K$_{2}$Ba(CO$_{3}$)$_{2}$ [R$\bar{3}$m, No. 166] by r2SCAN meta-GGA => m* of holes parallel to the (001) plane 2.2 m_e, hole effective mass along c 28 m_e
Cs$_{2}$VBr$_{4}$F$_{2}$ [C2/m, No. 12] by r2SCAN+U+rVV10 => hole eff. mass (b direction) 1.0 m_e, m* of holes at 5° from the normal to (100) 4.0 m_e, hole effective mass at 5° from the c axis 12 m_e
Al$_{2}$(SeO$_{4}$)$_{3}$ [R$\bar{3}$, No. 148] by r2SCAN meta-GGA => m* of holes parallel to the (001) plane 15 m_e, hole effective mass along c 8.6 m_e
InAl$_{4}$Te$_{7}$ [Pmn2$_{1}$, No. 31] by r2SCAN+rVV10 => hole effective mass along a 2.4 m_e, hole effective mass along c 3.9 m_e, hole eff. mass (b direction) 4.1 m_e